Q: What does PET-MAD-S 1.6 (machine-learned potential) give for Mg₂PtCu [P4/mmm] (remark: doubtful: it relaxed to a cell whose proportions differ from the given one's by over 8%)?
A: The polycrystalline shear modulus in the Voigt-Reuss-Hill approximation is 32.29 GPa, the Young's modulus (Voigt–Reuss–Hill average) is 87.21 GPa, the Voigt-Reuss-Hill Poisson ratio ν_VRH is 0.350, the longitudinal wave speed cL in a polycrystal is 4.096 km/s, the vt (polycrystal) is 1.965 km/s and the Debye temperature derived from elastic moduli is 265.2 K.

Task: estimate the SevenNet-0 (machine-learned potential) result for TiSi₃C₄ [P-4m2].
Answer: polycrystalline shear modulus in the Voigt-Reuss-Hill approximation 82.79 GPa, Young's modulus (Voigt–Reuss–Hill average) 218.4 GPa, C11 358.8 GPa, C12 84.68 GPa, C13 165.6 GPa and C33 264.4 GPa

Q: What does PBEsol give for ScInN₂ [C2/m]?
A: The polycrystalline shear modulus in the Voigt-Reuss-Hill approximation is 115.0 GPa, the Young's modulus (Voigt–Reuss–Hill average) is 288.4 GPa, the Voigt-Reuss-Hill Poisson ratio ν_VRH is 0.253, the longitudinal wave speed cL in a polycrystal is 7.281 km/s and the vt (polycrystal) is 4.186 km/s.

Task: estimate the PET-OMAD-S (machine-learned potential) result for RhIn₂ [Fm-3m].
Answer: polycrystalline shear modulus in the Voigt-Reuss-Hill approximation 27.24 GPa, Young's modulus (Voigt–Reuss–Hill average) 74.95 GPa, C11 138.9 GPa, C12 81.59 GPa, C44 26.34 GPa and Voigt-Reuss-Hill Poisson ratio ν_VRH 0.376

Task: estimate the PBEsol result for NaLi₂LaBi₂ [P-3m1].
Answer: polycrystalline shear modulus in the Voigt-Reuss-Hill approximation 29.64 GPa, Young's modulus (Voigt–Reuss–Hill average) 70.34 GPa, C11 82.68 GPa, C12 15.51 GPa and C13 19.67 GPa

Q: What does MACE-MPA-0 (machine-learned potential) give for Hg₂GeSiSb₄ [I-4]?
A: The polycrystalline shear modulus in the Voigt-Reuss-Hill approximation is 11.94 GPa, the Young's modulus (Voigt–Reuss–Hill average) is 32.46 GPa, the C11 is 55.27 GPa, the C12 is 37.05 GPa, the C13 is 32.75 GPa and the C33 is 39.61 GPa.

Q: What does SevenNet-l3i5 (machine-learned potential) give for Nb₄InC₂Se [P-6m2]?
A: The polycrystalline shear modulus in the Voigt-Reuss-Hill approximation is 57.81 GPa, the Young's modulus (Voigt–Reuss–Hill average) is 152.7 GPa, the C11 is 214.7 GPa, the C12 is 92.60 GPa, the C13 is 103.7 GPa and the C33 is 252.3 GPa.

Q: What does PBEsol give for Pb5S4Se [C2/m]?
A: The polycrystalline shear modulus in the Voigt-Reuss-Hill approximation is 32.23 GPa, the Young's modulus (Voigt–Reuss–Hill average) is 81.69 GPa, the Voigt-Reuss-Hill Poisson ratio ν_VRH is 0.267, the longitudinal wave speed cL in a polycrystal is 3.591 km/s and the vt (polycrystal) is 2.023 km/s.

Task: estimate the SevenNet-l3i5 (machine-learned potential) result for SrZrSe₂ [P6₃/mmc].
Answer: polycrystalline shear modulus in the Voigt-Reuss-Hill approximation 33.58 GPa, Young's modulus (Voigt–Reuss–Hill average) 85.50 GPa, C11 91.77 GPa, C12 44.84 GPa, C13 43.28 GPa and C33 123.3 GPa

Q: What does SevenNet-l3i5 (machine-learned potential) give for LiIBr2 [P63/mmc]?
A: The polycrystalline shear modulus in the Voigt-Reuss-Hill approximation is 4.74 GPa, the Young's modulus (Voigt–Reuss–Hill average) is 12.89 GPa, the C11 is 18.62 GPa, the C12 is 8.13 GPa, the C13 is 8.01 GPa and the C33 is 74.46 GPa.

Task: estimate the GFN1-xTB (tight binding) result for Ga₄P₂AsSb [Pmm2].
Answer: polycrystalline shear modulus in the Voigt-Reuss-Hill approximation 31.53 GPa, Young's modulus (Voigt–Reuss–Hill average) 81.02 GPa, Voigt-Reuss-Hill Poisson ratio ν_VRH 0.285, theoretical Vickers hardness (Hv, empirical model) 4.761 GPa, longitudinal wave speed cL in a polycrystal 4.778 km/s and vt (polycrystal) 2.620 km/s

Task: estimate the PET-OMAD-S (machine-learned potential) result for CdSb₂ [I4₁22].
Answer: polycrystalline shear modulus in the Voigt-Reuss-Hill approximation 14.68 GPa, Young's modulus (Voigt–Reuss–Hill average) 38.47 GPa, C11 40.26 GPa, C12 27.59 GPa, C13 28.45 GPa and C33 60.88 GPa